First-principles data

According to DFT (PBE), sodium alanate (space group C2, no. 5) has a magnetization M of 0.00 Bohr magnetons per atom.

According to r²SCAN+rVV10, Sc2ClF5 (space group Amm2, no. 38) has a volumetric mass density of 2.42 g/cm^3, an energy above the lowest-energy combination of other phases of 59 meV per atom and a crystal binding energy relative to isolated atoms of 5.70 eV atom⁻¹.

According to r2SCAN meta-GGA, CuAgCs2Br6 (space group I4/mmm, no. 139) has an ε_elec from r2SCAN of 17.99.

At the r²SCAN+rVV10 level, NbKTeO6 (space group Imma, no. 74) shows a magnetization M of 0.00 Bohr magnetons per atom.

At the r2SCAN meta-GGA level, Mo2VP (space group P42/mmc, no. 131) shows a shear modulus G of 126 GPa and a Young's modulus of 325 GPa.

At the r²SCANh level, barium copper sulfur fluoride (space group Cmcm, no. 63) shows an average volume per atom of 22.6 Å3/atom.

At the HSE06+D3 level, Hg5As2 (space group I213, no. 199) shows a calculated band gap E_g of 0.74 eV.

At the the RPA on formation and cohesion (on PBEsol's orbitals) level, Co2CaSi2 (space group I4/mmm, no. 139) shows a cohesive energy E_coh from ACFDT-RPA of 4.29 eV atom⁻¹.

According to r2SCAN meta-GGA, Co4NiPt (space group P21/m) has a max. atomic moment of 2.07 μ_B, an abs(P(E_F)) of 51 % and a ferromagnetic stabilization energy relative to the lowest competing magnetic order of 90 meV per magnetic atom.

According to r2SCAN meta-GGA, BaY2NiO5 (space group Immm) has a volumetric mass density of 6.15 g/cm^3, an energy above the lowest-energy combination of other phases of 12 meV per atom and a crystal binding energy relative to isolated atoms of 6.29 eV atom⁻¹.

At the r2SCAN meta-GGA level, MnTiP (space group P-62m, no. 189) shows a max. atomic moment of 2.40 μ_B, a saturation magnetisation μ_0M_s of 0.18 T, an abs(P(E_F)) of 3 % and a ferromagnetic stabilization energy relative to the lowest competing magnetic order of -95 meV per magnetic atom.

According to DD-RSH-CAM with spin-orbit coupling, SnBaS2 (space group P21/c, no. 14) has a calculated difference between the lowest direct and fundamental band gaps (E_dir − E_g) in DD-RSH-CAM of 0.18 eV.